First-principles data

- Sn2S3Se [P3m1], Cl substituting for S (site 4 of 6), 1 in 18: r²SCAN+D3(BJ) lattice parameter along the a axis 3.715 Å, unit-cell parameter c 24.00 Å, ⟨d_NN⟩ (dopant site, 3-fold coordination) 2.766 Å, ΔV_atom/V_atom 0.410 %